Formula, Symmetry, Case, Functional, Remark, γ_surf [J/m²]
Nd2NiPtO6, P21/c, (10-1) surface, r2SCAN, -, 1.69
SnV₂, I4/mmm, (110) surface plane, r2SCAN, -, 1.45
KSbTe2, C2/c, (130) surface, r²SCAN+rVV10, -, 0.26
K₁₁O₁₆P₄Rb₃Se₃, P1, (1-11) surface plane, r2SCAN, -, 0.33
CoHO₂, Pmn2₁, "(011) surface plane, ISPIN = 1", r²SCAN+rVV10, may be polar, 2.16
B₃Na₃O₈Si, P-4, (112) surface plane, r2SCAN, -, 0.70
BOTi₃, Pnma, (201) surface plane, r2SCAN, -, 2.37
SrYMnFeO6, R3, (02-21) surface, r²SCAN+U, -, 1.40
Ba2LaPaO6, Fm-3m, (210) surface, r2SCAN, -, 0.74
Hf₉Zn₇, Pm-3m, (321) surface plane, r2SCAN, -, 1.98
Fr2PtSb2, Cmcm, (350) surface, r²SCAN+rVV10, -, 0.29
Al₃MnN₄, Cm, (111) surface plane, r2SCAN, may be polar, 1.94
Be₃O₇Zr₂, P-42₁m, (111) surface plane, r2SCAN, -, 1.39
BMn, Cmcm, (010) surface plane, r2SCAN, -, 2.29
Lu2Cd(NO3)8, I-4, (123) surface, r2SCAN, perhaps lowered by a distortion, 0.13
Fe4GeO8, R3m, (0001) surface, r2SCAN, -, 0.92
CdHf₂O₅, Cmcm, (023) surface plane, r2SCAN, -, 1.04
FeIr4Al2B, Amm2, (015) surface, r2SCAN, -, 2.00
TaFe2, Fd-3m, (211) surface, r2SCAN, -, 2.97
SnGe, P21/m, (011) surface, r2SCAN, -, 0.80
Ag₃CuSeTe, I2₁3, (111) surface plane, r²SCAN+rVV10, perhaps lowered by a distortion, 0.54
CGe₃Mn₅, P6₃/mcm, (11-20) surface plane, r2SCAN, -, 1.18
Rh2BeAl, P4/mmm, (001) surface, r2SCAN, -, 2.48
AlCoMn, Cmcm, (131) surface plane, r2SCAN, -, 2.02
B₄C₃V₃W₂, P-6m2, (10-13) surface plane, r2SCAN, -, 2.83
Cs3BiTe3, P213, (111) surface, r²SCAN+rVV10, -, 0.26
CdI₄Sr, Cmcm, (100) surface plane, r2SCAN, -, 0.12
O₇Tl₂W₂, P-1, (111) surface plane, r2SCAN, -, 0.28
C14 Laves phase NbFe2, P63/mmc, (10-10) surface, r2SCAN, -, 2.64
Au₂MoO₆, P4₂/mnm, (101) surface plane, r2SCAN, perhaps lowered by a distortion, 0.30
Nb₃O, R-3c, (10-14) surface plane, r2SCAN, -, 2.09
BaSb₂Te₄, Pnma, (001) surface plane, r2SCAN, -, 0.22